SiC (space group P63mc), recoiling C atom, 4H polytype, on one of the polytype's inequivalent sites, bonded to 4 Si, 192-atom cell at 0 K, kicked about 3° off the line of one of its bonds, away from that neighbour, 68° from pointing at a bonded neighbour, 112° from the c axis, on a line that passes 1.6 Å from the Si atom 3.2 Å ahead; r²SCAN molecular dynamics; maximum kinetic energy of any atom other than the PKA at a recoil energy of 11.9 eV 2.4 eV; maximum kinetic energy of any atom other than the PKA at a recoil energy of 14.3 eV 2.1 eV; maximum kinetic energy of any atom other than the PKA at a recoil energy of 17.2 eV 3.1 eV; maximum kinetic energy of any atom other than the PKA at a recoil energy of 20.6 eV 2.1 eV; maximum kinetic energy of any atom other than the PKA at a recoil energy of 22.6 eV 0.8 eV; maximum kinetic energy of any atom other than the PKA at a recoil energy of 24.8 eV 2.0 eV
reaction Co(Me-amd)2* → Co(CH3NC(CH3)NCH2)(Me-amd)* + H* on Co/Si-terminated CoSi2(110), Me-amd: N,N'-dimethylacetamidinate; optB88-vdW//rev-vdW-DF2 (remark: the same calculation in rev-vdW-DF2 missed its lab check); barrier height from the adsorbed reactant to the transition state 1.15 eV; E_a,app (from the gas-phase reactant) -2.35 eV
amorphous indium gallium zinc oxide with an atomic ratio of In:Ga:Zn = 1:4:1, Ga atom (bonded to 5 O at 1.85 to 1.97 Å), pristine structure from quench run 8; r²SCAN with semicore states (remark: such values missed their lab check; a learned potential made the glass); ⁷¹Ga quadrupole coupling constant (C_Q) 21.4 MHz
HCOOH* decomposition to CHOH* and O* on the (0001) face of ruthenium carrying 2.5 acetylacetonate groups per square nanometer, 1.59 nm² cell, acac: acetylacetonate; harmonic transition-state theory on rev-vdW-DF2 (remark: this method missed its lab check on clean surfaces' barriers); log10 of the rate constant of the forward reaction in s⁻¹ at 200 °C 5.3; log10 of the rate constant of the forward reaction in s⁻¹ at 300 °C 6.7; log10 of the rate constant of the forward reaction in s⁻¹ at 400 °C 7.6; log10(k_rev/s⁻¹) at 300 °C, per site at unit coverages 0.5
beta-silicon nitride (space group No. 176), Os incorporated on the Si sublattice, charge +1, spin 1/2, about Cs symmetry, nucleus: Si with 4 N at 1.73 Å, 5.36 Å from the atom with the most spin, mean of 2 alike; r²SCAN on HSE06 geometries; Voronoi spin population of the atom 0.001 electrons
monoclinic ZrO2 (space group P21/c), C on O's site next to Cl on O's site, charge 0, spin 1/2, on the O site with 4 Zr at a mean 2.21 Å and the O site with 3 Zr at a mean 2.09 Å, about C1 symmetry, nucleus: Zr with 6 O at 2.09 to 2.23 Å, 1 C at 2.27 Å and 1 Cl at 3.24 Å, 2.27 Å from the atom with the most spin; DD-PBE0 on HSE06 geometries (remark: this charge is never the stable one; the isotropic part is numerically unsure by about 3 MHz; the isotropic part lacks core polarization); isotropic ⁹¹Zr HFCC 7.56 MHz
Si0.5Ge0.5(100) with OH and H coadsorbed at the Si and Ge sites, respectively, of every dimer, on alternate sides of the row, Sn atom (in C8H26N4Sn; bonded to 4 N, and to Ge of the surface) of reacted Sn(NMe2)4 (turned into C8H26N4Sn (with H2 from the slab, on Ge)), surface coverage 0.82 nm⁻²; HSE06 ΔSCF on r²SCAN+rVV10 geometries (remark: its lab check passed, but had no case like this; one random arrangement of the alloy; its calibration, in a metal, may not carry over; other products may be lower); E_B(Sn 3d5/2) (adsorbate-free surface E_vac = 0, calibrated to one experimental line) 490.80 eV
rock-salt magnesium oxide, defect pair of Ti incorporated on the Mg sublattice and N incorporated on the O sublattice, most stable configuration of each charge state; HSE (remark: not checked against measurements); (-/0) charge transition level above the VBM 6.11 eV; pressure coefficient of the (0/-1) transition level relative to the valence band maximum 26 meV/GPa; d(E_C − E_T)/dp, 0/-1 level 39 meV/GPa
6-atom Mo cluster on bare hexagonal La2O3(0001), most stable isomer not lying flat on the surface; r²SCAN+rVV10; shortest intracluster Mo–Mo distance 2.26 Å; shortest adsorbate–O(surface) distance 2.04 Å; cluster net charge from Bader analysis 0.33 e; μ_spin(cluster), Hirshfeld 0.0 μB; metal–support adhesion energy of the whole cluster, with the free cluster held in its adsorbed shape (positive if bound) 6.43 eV
tetragonal IrO2 (iridium oxide) (space group No. 136), Zn incorporated on the O sublattice; PBEsol on r²SCAN geometries (remark: not checked against measurements); solution energy of Zn relative to bulk Zn and O2 4.50 eV
formation of SiHI2* and H* from SiH2I2* on the Co/Si-terminated CoSi(100) slab with CO preadsorbed at a surface density of 3.4 nm⁻², lateral cell area: 1.17 nm²; optB88-vdW//rev-vdW-DF2 (remark: the same calculation in rev-vdW-DF2 missed its lab check on clean surfaces' barriers; the clean surface's value is doubtful); transition-state energy relative to that on the clean surface, both referenced to the gas phase -0.23 eV
gaseous Sn(iPr)(NMe2), name: (dimethylamido)(isopropyl)tin; G0W0@ωB97X-D3(BJ)//ωB97X-D3(BJ) (remark: not checked against measurements); electron binding energy of occupied level 20, numbered downward from the highest with degenerate levels taken together 27.1 eV
amorphous In-Zn mixed oxide with a molar In-to-Zn ratio of 1:5, Zn atom (bonded to 4 O; 2.31 Å from the defect) at interstitial H (charge +1; as a hydroxyl; nearest metals Zn at 2.3 Å, Zn at 2.3 Å, Zn at 2.6 Å, Zn at 2.6 Å and Zn at 2.7 Å); LAK on r²SCAN geometries (remark: such values missed their lab check; a learned potential made the glass; the sign means little, as η is near 1); ⁶⁷Zn C_Q 13.5 MHz
cation–anion codoped Pca2₁ HfO2 (Al on 3.12% of cation sites, H on 1.56% of anion sites), σ = 0, Hf31AlO63H SQS (one configuration), homogeneous P reversal through P4_2/nmc; r²SCAN (remark: the same calculation in r2SCAN+rVV10 missed its lab check; the tetragonal structure is distorted; real films switch at far lower fields); intrinsic coercive field from the maximum slope of the switching path, forward 18.8 MV/cm; E_c,int from the path's maximum slope, backward direction 16.1 MV/cm
Hf on Si's site near the interface of HfO2 on Si(001), 8.1 Å into the Si from interface 2, the lower (001) face of Si against HfO2, at a site bonded to 4 Si, Fermi level at the VBM of Si, against hcp Hf and Si; r²SCAN (remark: one site in one model; not checked against measurements); defect formation energy E_f for q = 0 2.33 eV
ordered Hf0.5Zr0.5O2 (space group No. 7), defect pair of C incorporated on the O sublattice and Al incorporated on the Zr sublattice, polar orthorhombic phase, Hf and Zr in alternate (001) planes, charge +3, at a 3-fold site of O, C1 symmetry, local vibrational mode: the highest of 3; r²SCAN; proportion of the vibrational mode's kinetic energy localised on the carbon of the defect 0.61; fraction of the mode's kinetic energy on one O atom 1.29 Å from the defect C atom 0.28; fraction of the mode's kinetic energy on one O atom 1.31 Å from the defect C atom 0.10
the reaction CH3C(CH)O* → CH2C(CH)O* + H* on Al/Cu-terminated η2-CuAl(001) (axes b < c < a); r²SCAN+rVV10//rev-vdW-DF2 (remark: not checked against measurements); reaction energy E_rxn, non-interacting separate adsorbates 0.31 eV
aqueous conversion of [Hf(H3SiO4)(OH)2(H2O)3]⁺ (distorted octahedral, singlet, ligand bound by 1 O, protonated at O ×3) to [Hf(H3SiO4)(OH)2(H2O)4]⁺ (pentagonal bipyramidal, singlet, ligand bound by 1 O, protonated at O ×3), balanced by liquid water; ligand, in any protonation state: silicate; PBE0-D3(BJ)/SMD//B3LYP-D4 with no outer waters (remark: not checked against measurements); Gibbs energy change under standard-state conditions at 25 °C 25.3 kJ/mol
tetragonal YPt2Si2 (yttrium platinum silicide) (space group No. 139); r²SCAN+SOC (remark: not checked against measurements; the lattice has imaginary phonons at 295 K in one or more functionals); areal ballistic conductance for transport normal to the (001) plane 0.665 ×10¹⁵ S/m²; areal ballistic conductance for transport normal to the (100) plane 0.567 ×10¹⁵ S/m²; areal ballistic conductance for transport normal to the (110) plane 0.567 ×10¹⁵ S/m²; areal ballistic conductance for transport normal to the (101) plane 0.600 ×10¹⁵ S/m²; areal ballistic conductance for transport normal to the (111) plane 0.585 ×10¹⁵ S/m²; orientation-averaged ballistic conductance per unit area 0.617 ×10¹⁵ S/m²
polar orthorhombic hafnia (space group No. 29), N incorporated on the O sublattice, O sublattice position coordinated by 4 Hf atoms, mean separation 2.18 Å, total spin magnetization 0 μB (charge state +5), 1 μB (charge state +4), metastable state of the +5 defect; DD-r²SCAN (remark: it has rearranged away from the named sites; a lower electronic state was found; one charge is never the lowest (negative U); an unsure charge correction; a lower structure may be missing; such values missed their lab check); structural relaxation energy of the q = +5 state from the atomic positions of the q = +4 state 1.24 eV; Huang–Rhys factor in charge state +5, starting from the geometry of charge state +4 36; effective vibrational energy ħΩ of the charge +5 state along the +5/+4 configuration coordinate 29 meV; structural relaxation energy of the q = +4 state from the atomic positions of the q = +5 state 1.49 eV; Huang–Rhys factor in charge state +4, starting from the geometry of charge state +5 42; effective vibrational energy ħΩ of the charge +4 state along the +5/+4 configuration coordinate 31 meV
aqueous oxidation of the Si-Si bond of SiH(OH)-SiH2 in the ring SiH(OH)(SiH2)3 (a cluster model of amorphous silicon) by HO2⁻, 3 additional explicit water molecules, 1 M etchant, stepwise oxidation; ωB97M-V/SMD//B3LYP-D4 (remark: this method missed its lab check); ΔE‡_elec(gas) contribution to ΔG‡ (25 °C) 35.7 kJ/mol; continuum solvation component of the Gibbs free energy barrier at 25 °C 3.8 kJ/mol; zero-point energy contribution to the Gibbs free energy of activation at 25 °C -0.7 kJ/mol; thermal enthalpy component of the free energy barrier at 25 °C -1.5 kJ/mol; entropic contribution (−TΔS‡) to the Gibbs free energy of activation at 25 °C 4.4 kJ/mol
V_S + 2H defect close to the a-Al2O3/1L-MoS2 interface, located in the single layer of MoS2, 1.5 Å off interface #1; HSE06+D3(BJ) (remark: one site in one model); net spin moment, q = 0 2 μB; max. Hirshfeld spin per atom (Mo, q = 0) 0.66 μB
α-Al2O3 (space group R-3c), interstitial Ni, charge -1, spin 1/2, about C1 symmetry, nucleus: Ni with 3 O at 1.97 to 2.22 Å and 4 Al at 2.18 to 2.28 Å, part of the defect and with the most spin; HSE (remark: this charge is never the stable one); Voronoi spin population of the atom 0.216 electrons; s contribution to the site's PAW-sphere spin magnetisation 0.097 electrons; p-orbital spin population in the atom's PAW sphere 0.015 electrons; integrated d spin density inside the atomic PAW sphere 0.029 electrons
initially bare Si(100), with buckled dimers (p(2×2)), then modified (added HF: 3.4 per nm²), recoil ejection of H from the surface, kick along the outward normal to the H atom, which has 1 H-Si bond to the surface and lies 0.08 Å below the highest atom, 1.18 nm² cell at 0 K, one trajectory after a recoil of 3.698 eV; r²SCAN molecular dynamics; maximum restoring force F_max on H 2.96 eV/Å; height of the H atom above its initial position when the force peaks 0.62 Å; off-normal flight angle at the point of H escape 28 degrees; E_kin,∥(H) on clearing the surface 0.05 eV; lattice kinetic energy as the departing H atom clears the slab 0.03 eV; maximum atomic displacement in the slab as the H atom clears the surface 0.07 Å
a-In2O3, O atom (bonded to 4 In; 2.70 Å from the defect) at an O vacancy (charge 0; the missing O was bonded to 4 In; nearest metals In at 1.9 Å, In at 2.0 Å, In at 2.4 Å, In at 2.5 Å and In at 3.6 Å); r²SCAN (remark: such values missed their lab check; a learned potential made the glass; it may ionize in a larger cell); ¹⁷O quadrupolar coupling constant C_Q -2.08 MHz; electric field gradient asymmetry parameter 0.80
nitrogen incorporated in place of oxygen in an amorphous oxide of In, Ga and Zn in the atomic ratio 4:1:1, In–O bond distances of 2.04, 2.09 and 2.12 Å at this oxygen site before the defect is introduced; HISS (remark: a learned potential made the glass; not checked against measurements, and a related check on crystals missed; one site in one model); (-/+) charge transition level below the CBM 0.54 eV
diffusion of the N vacancy along the Σ7 (21-30) twin boundary in WC-type TaN; GGA-PBEsol (remark: not checked against measurements); migration energy along [0001] 3.33 eV; migration energy along [4-510] 4.18 eV; excess migration barrier over bulk for the easiest direction -0.57 eV; migration barrier in the easiest direction minus the bulk's, plus the segregation energy -3.38 eV
Ge (space group Fd-3m), interstitial C at the Lomer edge dislocation, Burgers vector 1/2⟨110⟩, line along ⟨110⟩, glide plane (001), core structure: 5/7 ring, one defect per 16.1 Å of line; HSE06 on r²SCAN geometries (remark: not checked against measurements; an electronic state is unsure; the crystal between the cell's cores is strongly sheared); equilibrium charge state q at the dislocation core for E_F = E_VBM + 12% of E_g 0.00 e; equilibrium charge state q in the bulk for E_F = E_VBM + 12% of E_g 1 e; charge transition level ε(+1/0) in the bulk, relative to the VBM 0.32 eV; charge transition level ε(0/-1) in the bulk, relative to the VBM 0.70 eV
reaction Pt(MeCp)(CH3)3(g) + 4 chd(g) → Pt(s) + MeCpH(g) + 4 C6H6(g) + 2 H2(g) + 3 CH4(g), MeCpH: 1-methylcyclopentadiene, chd: 1,3-cyclohexadiene; ωB97M(2) with measured sublimation enthalpies (remark: the same calculation in ωB97M-V missed its lab check); reaction enthalpy at 298 K -4.17 eV
aqueous cleavage of the Sn-O bond of Sn(OH)3-OSn(OH)2CH3 (a cluster model of a tin-oxo resist) by F⁻, pathway with the entering group first bound to the metal, at 1 M etchant with 3 more explicit waters; ωB97M-V/SMD//B3LYP-D4 (remark: this method missed its lab check; includes the metal's uptake of water; the metal may hold too few waters; forms with a further bridge, which can be much lower, were left out); electronic energy ΔE of the prereaction complex referenced to the free reactants -133.7 kJ/mol
amorphous In-Zn mixed oxide with a molar In-to-Zn ratio of 1:3, In atom (with a share of the trapped electrons; neighbours O at 2.16, 2.23, 2.25, 2.37 and 2.56 Å; nearest metal Zn at 2.91 Å; 3.02 Å from the defect) at interstitial H (charge -1; as a hydroxyl; nearest metals In at 2.4 Å, In at 2.5 Å, Zn at 2.6 Å, Zn at 2.8 Å and In at 3.0 Å); LAK ΔSCF on r²SCAN geometries (remark: not checked against measurements; a learned potential made the glass; it may ionize in a larger cell; metals trap two of the electrons, and in HSE06 such forms are almost never as stable as charge +1; without the cell's charged background, about 0.2 eV higher per unit of positive charge); core-electron binding energy shift ΔCEBE of In 3d from the In mean in the defect-free film -0.49 eV
amorphous Ga-Zn mixed oxide with a molar Ga-to-Zn ratio of 1:5, O atom (bonded to 1 Ga and 3 Zn at 1.83 to 2.44 Å), pristine structure from quench run 7; LAK on r²SCAN geometries (remark: such values missed their lab check; a learned potential made the glass); ¹⁷O quadrupolar coupling constant C_Q 3.23 MHz